DFT results

## Q³ α-cristobalite SiO<sub>2</sub>(101) surface (4.9 SiOH nm⁻²), band of the C-H stretch of CH bonded to two C and Hf (5 modes per cell) at the reacting site before the step O-Hf(C5H5)(OH)2* + H2O → O-Hf(OH)3* + CpH (earlier: HfCp(NMe2)3 binds at O-H and loses NMe2 as HNMe2, then H2O replaces the grafted group's NMe2 with OH, releasing HNMe2 (twice)), 1.6 nm² cell
rev-vdW-DF2 results
remark: such values missed their lab check in r2SCAN+rVV10
intensity-weighted average harmonic wavenumber: 3133 cm^-1

## amorphous Ga-Zn-O with Ga:Zn = 2:1, Zn atom (bonded to 4 O; 3.26 Å from the defect) at an O vacancy holding two H (charge 0; as two H on metals; the missing O was bonded to 3 Ga; nearest metals Ga at 1.8 Å, Ga at 2.1 Å, Ga at 2.2 Å, Zn at 3.4 Å and Ga at 3.5 Å)
HSE06 on r²SCAN geometries results
remark: such values missed their lab check; a learned potential made the glass
C_Q(⁶⁷Zn): 14.1 MHz

## aminated m-HfO<sub>2</sub>(001) surface with bridging NH<sub>2</sub> and bridging OH coverages of 3.8 and 3.8 nm⁻², respectively, C atom (bonded to 3 H and C; C-C 1.48 Å) of intact adsorbed acetylacetone (enol), coverage 0.95 per nm²
r²SCAN+rVV10 results
remark: the surface is metastable, as it has a lower form; at best metastable, as a reacted form is lower
d_C-H: 1.09 Å
z coordinate relative to the highest non-hydrogen atom of the slab without adsorbate: 3.5 Å

## H_i near the interface of In<sub>0.5</sub>Ga<sub>0.5</sub>P grown pseudomorphically on GaAs(001), 5.3 Å into the In0.5Ga0.5P from interface 1, bonded to 1 P at charge +1, bonded to 1 Ga at charge -1
DFT-r2SCAN results
remark: one site in one model; its depth differs with its charge; the same calculation in HSE06 missed its lab check
Fermi level position above the GaAs VBM where the stable charge state changes between +1 and -1: 0.62 eV

## gaseous LaCl2(OtBu), name: (tert-butoxo)dichlorolanthanum
PBE0-D3(BJ)//ωB97X-D3(BJ) results
remark: not checked against measurements
vertical ionization energy: 9.49 eV
IP_ad: 8.86 eV
EA_v: 1.00 eV
AEA: 1.05 eV
negative-ion vertical detachment energy: 1.21 eV

## carbon (Fd-3m), S–vacancy pair, charge 0, atom: S with 6 C at 1.95 Å, part of the defect
PBEsol ΔSCF on r²SCAN geometries results
remark: such values missed their lab check, which had only other elements; one k-point can split like atoms by about 0.3 eV
S 2p BE shift referenced to the sulfur-on-carbon defect with charge +2: -3.58 eV

## solid Dy(C9H19O4Si2)3(py) (C9H19O4Si2 has SMILES C[Si](C)(C)OC(=O)C=C([O-])O[Si](C)(C)C), molecular crystal, space group C2/c, 4 formula units per primitive cell
rev-vdW-DF2 results
remark: the crystal wasn't fully relaxed
mean Dy-O bond length: 2.288 Å
mean Dy-N bond length: 2.554 Å
shortest O···H contact between neighbouring molecules: 2.36 Å
nearest C–C distance between neighbouring molecules: 3.26 Å
shortest C···H contact between neighbouring molecules: 2.74 Å

## non-crystalline In–Ga–Zn oxide with [In]:[Ga]:[Zn] = 3:1:1, O atom (bonded to 3 In and 1 Ga; 3.73 Å from the defect) at an O vacancy with one H 4.0 Å away (charge -1; as H on metal; the missing O was bonded to 2 In and 2 Zn; the metals nearest to the vacant site are Ga at 1.6 Å, In at 1.6 Å, Zn at 2.1 Å, Ga at 3.2 Å and Zn at 3.4 Å)
HSE06 on r²SCAN geometries results
remark: such values missed their lab check; a learned potential made the glass; it may ionize in a larger cell; metals trap two of the electrons, and in HSE06 such forms are almost never as stable as charge +1
C_Q(¹⁷O): 3.57 MHz

## hydroxylated anatase TiO2(001), with 4.7 terminal OH per nm², surface Ti atom (bonded to 5 O, and to O of the adsorbate; 1.6 Å below the adsorbate-free surface's top heavy atom) beside the adsorbed product of the step O-Ti(C5Me5)(OMe)2* + H2O → O-Ti(C5Me5)(OH)(OMe)* + MeOH (earlier: Ti(C5Me5)(OMe)3 binds at O-H and loses OMe as MeOH), coverage 0.78 per nm²
HSE06 ΔSCF on r²SCAN+rVV10 geometries results
remark: its lab check passed, but had no case like this; the real surface's full reconstruction is left out; its calibration, in a metal, may not carry over; the product may have lower forms; less sure, as electrons probably drifted into a level that the hole pulls down; less sure for a transition metal in a compound
E<sub>B</sub>(Ti 2p3/2) (adsorbate-free surface E<sub>vac</sub> = 0, calibrated to one experimental line): 463.90 eV

## clean W(211) surface, recoil ejection of W from the surface, kick along the outward normal to the W atom, which has 8 W-W bonds to the surface and is outermost, 0.98 nm² cell at 0 K
r²SCAN molecular dynamics results
remark: this method missed its lab check on differences between elements' cohesive energies; the free atom's calculated spin isn't the real one's
recoil energy threshold: 10.3 eV
recoil threshold energy normalised by the frozen-atom removal energy: 1.07

## amorphous Ga-Zn-O with Ga:Zn = 5:1, O atom (bonded to 4 Ga; 3.78 Å from the defect) at an O vacancy with one H 2.4 Å away (charge -1; as H on metal; the missing O was bonded to 3 Ga; the metals nearest to the vacant site are Ga at 1.5 Å, Ga at 1.7 Å, Ga at 2.1 Å, Ga at 3.1 Å and Zn at 3.4 Å)
DFT-r2SCAN results
remark: not checked against measurements; a learned potential made the glass; metals trap two of the electrons; without the cell's charged background, about 0.2 eV higher per unit of positive charge; with the core hole its sign may differ
initial-state ΔBE(O 1s) vs. the O mean in the defect-free film: 0.00 eV
initial-state oxygen 1s core-electron binding energy minus that of the same atom without the defect: -0.44 eV

## amorphous In-Ga-Zn oxide (In:Ga:Zn = 1:3:2), O atom (bonded to 1 In, 1 Ga and 1 Zn at 1.95 to 2.10 Å), defect-free, quenched sample 8
LAK on r²SCAN geometries results
remark: such values missed their lab check; a learned potential made the glass
C_Q(¹⁷O): 4.56 MHz

## gaseous MnCp(CO)2(NCMe), name: (acetonitrile)dicarbonyl(cyclopentadienyl)manganese
ωB97M-V//ωB97X-D3(BJ) results
Mn 3d character of the orbital vacated on vertical ionization: 75 %
C 2p character of the orbital vacated on vertical ionization: 18 %
O 2p character of the orbital vacated on vertical ionization: 5 %
RMS radius of the vertically ionized orbital: 1.5 Å

## H<sub>2</sub>PO<sub>4</sub>⁻-induced splitting of Si(CH<sub>2</sub>SiH<sub>3</sub>)(OH)<sub>2</sub>-NHSiH<sub>3</sub> (SiCN model cluster) at its Si–N bond under aqueous conditions, 3 further explicit waters, etchant at 1 mol/L, associative path
LC-ωPBE-D3(BJ)/SMD//B3LYP-D4 results
remark: this method missed its lab check; the change with temperature is unreliable; ωB97M-V's Si-N barriers are far below those from measured etch rates
log10 of the reaction rate per bond in 1/s from the Eyring equation at 80 °C with 1 M etchant: 2.2
log10 of the reaction rate per bond in 1/s from the Eyring equation at 160 °C with 1 M etchant: 2.3

## the product complex of the gas-phase ligand exchange Si(CH3)(OCH3)3 + Al(CH3)3 → Si(CH3)2(OCH3)2 + Al(CH3O)(CH3)2, singlet
PW6B95-D3(BJ)//ωB97X-D3(BJ) results
remark: not checked against measurements
enthalpy at 298 K with respect to the infinitely separated reactants: -119.4 kJ mol⁻¹

## reaction in water in which H<sub>2</sub>O<sub>2</sub>, acting with the H<sub>3</sub>O⁺ cation, oxidizes the Ge–Si bond of GeH<sub>2</sub>(SiH<sub>3</sub>)-SiH<sub>3</sub> (a molecular model of SiGe), 3 further explicit waters, etchant at 1 mol/L, its parts already together, one-step oxidation
ωB97M-V/SMD//B3LYP-D4 results
remark: this method missed its lab check; ωB97M-V's barriers for Ge and SiGe are far above those from measured etch rates
Gibbs free energy of activation ΔG‡ at 25 °C for the greatest climb from the reactants or any previously reached minimum: 130.5 kJ mol⁻¹
log10(k<sub>Eyring</sub>/s⁻¹) per bond at 25 °C with 1 mol/L pre-associated etchant: -10.1

## Ga dangling bond (backed by two As and one O) with added NH2 near the interface of Al2O3 on cation-terminated In0.5Ga0.5As(001), 0.4 Å into the In0.5Ga0.5As from interface 1, the upper cation-terminated (001) face of In0.5Ga0.5As against Al2O3
DFT-HSE06 results
remark: one site in one model; shallow levels aren't counted; a lower structure may be missing
thermodynamically stable charge state for all Fermi levels in the In<sub>0.5</sub>Ga<sub>0.5</sub>As gap: 0.00 e

## Al/F co-doped BaZrO<sub>3</sub> perovskite (1 Al replacing Zr and 1 F replacing O per 8 f.u.), lowest arrangement found, stress-free, space group P4
r²SCAN+rVV10 results
remark: not checked against measurements; its symmetry isn't settled
average length of the bonds to barium: 2.938 Å
length of the shortest bond to any barium atom: 2.863 Å
ECoN(Ba): 11.9
maximum displacement of barium atoms from their ideal sites: 0.08 Å
average length of the bonds to zirconium: 2.089 Å
length of the shortest bond to any zirconium atom: 1.996 Å

## bare Cu(110), C atom (in C2H6N; bonded to 3 H and N; one of 2 alike) of the adsorbed product of the step SiMe3(NMe2) → SiMe3* + NMe2*, coverage 0.93 per nm²
RPBE ΔSCF on r²SCAN+rVV10 geometries results
remark: its lab check passed, but had no case like this; the product may have lower forms
C 1s core-level binding energy (CLBE, Fermi-level reference, aligned to one measured peak): 284.91 eV

## gaseous SiBr3SCH3
ωB97X-D3(BJ) results
μ<sub>tot</sub>: 1.94 D

## hydroxylated MgO(111) (13.1 bridging OH/nm²), C atom (in C6H18HfN3; bonded to 3 H and N; one of 6 alike) of the adsorbed product of the step O-H* + Hf(NMe2)4 → O-Hf(NMe2)3* + HNMe2, coverage 1.09 per nm²
HSE06 ΔSCF on r²SCAN+rVV10 geometries results
remark: not checked against measurements; the product may have lower forms
core-level shift of C 1s, referenced to C bonded to 3 H and N in isolated Hf(NMe2)4, mean of 8 such atoms: -2.71 eV

## fifth transition state in the aqueous cleavage of the Ge-N bond of GeF3-NH2 (a cluster model of the oxidised surface of a nitride of Ge) by HF2⁻, 3 further explicit waters, etchant at 1 mol/L, associative path; at this point: Ge-N breaks
B3LYP-D4/C-PCM results
Ge(central)–N(leaving) bond length: 3.327 Å
imag. freq. (abs. value): 87 cm^-1

## TS2 for the aqueous HO<sub>2</sub>⁻ oxidation of the Si-Ge bond in the Si(GeH<sub>3</sub>)(OH)<sub>2</sub>-GeH<sub>3</sub> cluster model of SiGe, no further explicit waters, etchant at 1 mol/L, multistep oxidation; at this point: Ge-O forms, Si-Ge breaks, O-O breaks and H transfer
ωB97M-V/SMD//B3LYP-D4 results
Wiberg index of the scissile Si–Ge bond to the leaving group: 0.62
charge of the central Si in Knizia's intrinsic atomic orbital scheme: 1.35 e
leaving Ge atom charge (IAO): 0.11 e

## Nb (Im-3m), H-N pair (interstitial H and interstitial N), 108-site supercell, 3.74 Å apart, sharing 1 host neighbour, H beside 4 Nb, N beside 6 Nb
PBEsol on rescaled r²SCAN geometries results
remark: not checked against measurements; the interaction reaches far, so further shells and periodic images may matter
binding energy (positive for attraction): 0.043 eV

## amorphous In-Ga-O with In:Ga = 1:5, Ga atom (bonded to 5 O; 3.89 Å from the defect) at interstitial H (charge +1; as a hydroxyl; nearest metals Ga at 2.3 Å, In at 2.4 Å, Ga at 2.5 Å, In at 2.7 Å and Ga at 2.8 Å)
HSE06 on r²SCAN geometries results
remark: such values missed their lab check; a learned potential made the glass; the sign means little, as η is near 1
quadrupole interaction constant C_Q of the ⁷¹Ga nucleus: 9.8 MHz

## 4H-silicon carbide (P6<sub>3</sub>mc), B-for-Si substitution complexed with a F-for-C substitution, 4H polytype, charge +1, spin 1/2, on the hexagonal site of Si and the quasi-cubic site of C, about C1 symmetry, nucleus: Si with 4 C at 1.89 to 1.92 Å, 3.11 Å from the atom with the most spin
DFT-HSE06 results
remark: this charge is never the stable one
spin-up minus spin-down electron count in the atom's Voronoi cell: 0.018 electrons
s-orbital spin population in the atom's PAW sphere: 0.011 electrons
PAW-sphere p spin population of the atom: 0.002 electrons
atomic d spin population ρ<sub>d</sub> (PAW sphere): 0.001 electrons

## β-gallium(III) oxide, Mn-for-Ga substitution, octahedral Ga site, neutral, 4 unpaired electrons, 1e20 defects/cm³
r²SCAN + T-matrix and Boltzmann transport results
remark: this method missed its lab check; leaves out scattering by the defect's spin or reorientation; the longest shear waves are probably too slow
mode-averaged phonon scattering rate at 1 THz due solely to defect-induced mass disorder: 0.0036 ns⁻¹

## amorphous Ga-Zn oxide (Ga:Zn = 1:2), O atom (neighbours Zn at 1.94 Å (which has 4 O), Ga at 1.95 Å (5 O), Zn at 2.00 Å (5 O), Zn at 2.06 Å (5 O)), defect-free, quenched sample 3
r²SCAN ΔSCF results
remark: not checked against measurements; a learned potential made the glass
ΔE<sub>B</sub>(O 1s) with respect to the pristine-film O average: -0.52 eV

## a free-standing (101) film of 6 cation layers cut from anatase (I41/amd) TiO2, 2×1 cell, bare, doped with 2 In for Ti and 1 O vacancy per 39 Å² cell, dopants in the outermost cation layer
LDA on r²SCAN+rVV10 geometries results
remark: the same calculation in r2SCAN+rVV10 missed its lab check
In dopant segregation energy referenced to the mid-film position, negative for favorable segregation: -0.289 eV per In

## pre-reactive complex for the protonolysis reaction WBr5 + CH3OH → W(CH3O)Br4 + HBr in the gas phase, in the doublet electronic state
ωB97X-D3(BJ) results
relative entropy at 298 K and 1 bar (vs. separated reactants): -161.3 J/(mol K)
Hirshfeld group charge Q of the atoms originating from the first reactant: -0.21 e
α minus β electron population on the first reactant's atoms: 1.00

## amorphous In-Zn-O with In:Zn = 1:3, In atom (bonded to 6 O; 2.95 Å from the defect) at interstitial H (charge +1; as a hydroxyl; nearest metals Zn at 2.4 Å, Zn at 2.4 Å, Zn at 2.6 Å, In at 2.6 Å and In at 2.9 Å)
LAK on r²SCAN geometries results
remark: such values missed their lab check, which had only other elements; a learned potential made the glass
indium-115 quadrupolar coupling C_Q: 287 MHz

## fluorine interstitial defect in a-In-Zn-O, In/Zn = 1/5, mean over sites
HSE06 + transition-state theory with r²SCAN prefactors results
remark: a learned potential made the glass; not checked against measurements; a lower hop is often missed; one hop doesn't show how mobile it is
log10 k<sub>hop</sub> for F relocating by its lowest-barrier hop, k in s⁻¹, q = -1, 100 °C: 0.3
log10 k<sub>hop</sub> for F relocating by its lowest-barrier hop, k in s⁻¹, q = -1, 250 °C: 4.1
log10 k<sub>hop</sub> for F relocating by its lowest-barrier hop, k in s⁻¹, q = -1, 400 °C: 6.1